Simulation summary

compound & system & method & remark & result \\
\hline
hydroxylated α-cristobalite SiO$_2$(101) (single silanols, 4.9 OH/nm²) & Cl atom (in Cl4Si2; bonded to Si; one of 4 alike) of the adsorbed product of the step O-Si(SiCl3)Cl2* + H → O-Si(SiCl3)Cl* + HCl (earlier: Si2Cl6 binds at O-H and loses Cl as HCl; SiCl3 = trichlorosilyl), coverage 0.61 per nm² & HSE06 ΔSCF on r2SCAN+rVV10 geometries & its lab check passed, but had no case like this; the product may have lower forms & binding energy E$_b$ of the chlorine 2p3/2 level with respect to the vacuum level of the surface without adsorbates (calibrated to one measured line) 205.80 eV \\
Hf$_{0.5}$Zr$_{0.5}$O$_2$ in the tetragonal P42/nmc structure with Gd replacing 12.5% of the cations, charge-balanced by vacancies on 3.12% of the O sites & clamped to the polar phase's (001) plane at -2% biaxial strain, in its own lowest orientation, one quasi-random Hf14Zr14Gd4O62 cell & PBEsol & not checked against measurements; the tetragonal cell is distorted, and is tetragonal only on average; nearer to cubic than to tetragonal & shortest cell edge in the pseudocubic setting 4.979 angstrom; second-longest pseudocubic lattice parameter 5.152 angstrom; largest pseudocubic lattice parameter 5.184 angstrom \\
MoF$_6$ adsorbed on W(110)-(2×1)-O with 0.5 ML O in threefold hollows & coverage 0.88 per nm², intact & rev-vdW-DF2 & not checked against measurements; at best metastable, as a reacted form is lower in r2SCAN+rVV10 & E$_{ads}$ (negative for stable adsorption) -1.23 eV \\
4H-CSi & manganese-for-silicon substitution, 4H polytype, charge 0, spin 3/2, on the hexagonal site of Si, about C3v symmetry, nucleus: C with 3 Si at 1.84 to 1.85 Å and 1 Mn at 2.00 Å, 2.0 Å from the atom with the most spin & PBEsol on HSE06 geometries & may be spin-contaminated & isotropic ¹³C hyperfine coupling constant 1.36 MHz; axial component b of the carbon-13 hyperfine tensor (A∥ = a + 2b) 2.95 MHz; Voronoi spin population of the atom 0.090 electrons \\
gas-phase dissociative ionization e⁻ + ZrCp(NH2)3 → Zr(NH2)3 + Cp⁺ + 2 e⁻ & - & r2SCAN-D4//ωB97X-D3(BJ) & not checked against measurements & thermochemical threshold at 0 K 12.07 eV \\
two-atom system of uncharged Zr and Bi in free space & lowest electronic state found, head-on collision, by centre-of-mass energy & scalar-relativistic r2SCAN & not checked against measurements; r2SCAN's free Zr atom has a configuration that isn't the lowest in CCSD(T); lacks spin-orbit coupling, which matters here & distance of closest approach r$_0$ at E = 1 eV 2.132 angstrom; distance of closest approach r$_0$ at E = 3 eV 2.037 angstrom; distance of closest approach r$_0$ at E = 10 eV 1.840 angstrom; distance of closest approach r$_0$ at E = 30 eV 1.588 angstrom; distance of closest approach r$_0$ at E = 100 eV 1.275 angstrom \\
the aqueous equilibrium [Ce(HO2)2(H2O)5]⁺ + HO2⁻ ⇌ [Ce(HO2)3(H2O)3] + 2 H2O & ligand, in any protonation state: peroxide & r2SCAN-D4/SMD//B3LYP-D4 with no outer waters & the same calculation in ωB97M-V/SMD missed its lab check; the method's mean absolute error on like measurements is 8.8 log units; Ce's f orbital was held fixed, which can move it by several kJ/mol & log K for binding at 25 °C 11.7 \\
amorphous Si$_2$N$_2$O functionalized with NH$_2$ at 1.7/nm², OH at 3.4/nm² and NH at 3.4/nm² & reaction O-H* + SnCl4 → O-SnCl3* + HCl, 1.18 nm² cell & r2SCAN+rVV10 & not checked against measurements; its edge-sharing tetrahedra may be unusually reactive; one patch of a glass that a learned potential made; the slab has a lower form & ΔE, separated reactants → adsorbed products -0.47 eV; ΔE$_{rxn}$ (separated reactants → separated products) -0.17 eV; energy cost of desorbing the volatile by-product 0.30 eV \\
elementary step CHOH* → COH* + H* on the Si-terminated (011) surface of IrSi (axes b < a < c) & - & RPBE//rev-vdW-DF2 & not checked against measurements & reaction energy for separately adsorbed reactants and products 0.16 eV \\
amorphous InGaZnO_x (In/Ga/Zn molar ratio 3/1/1) & Zn atom (bonded to 4 O at 1.99 to 2.06 Å), defect-free, quenched sample 2 & HSE06 on r2SCAN geometries & such values missed their lab check; a learned potential made the glass & ⁶⁷Zn quadrupolar coupling constant C_Q 21.6 MHz \\
bare monoclinic-phase ZrO$_2$ ($\bar{1}$11) substrate & surface Zr atom (bonded to 6 O, and to O of the adsorbate; 1.0 Å below the adsorbate-free surface's top heavy atom; one of 2 alike) beside intact adsorbed hexafluoroacetylacetone (enol), coverage 0.75 per nm² & HSE06 ΔSCF on r2SCAN+rVV10 geometries & its lab check passed, but had no case like this; its calibration, in a metal, may not carry over; at best metastable, as a reacted form is lower; less sure for a transition metal in a compound & binding energy E$_b$ of the zirconium 3d5/2 level with respect to the vacuum level of the surface without adsorbates (calibrated to one measured line) 186.91 eV \\
splitting of CHCHCCH* into co-products CHCHC* and CH* on the (111) face of rhodium & - & r2SCAN+rVV10//rev-vdW-DF2 & not checked against measurements; the slab's lower magnetic state isn't used & reaction energy for separately adsorbed reactants and products -0.24 eV \\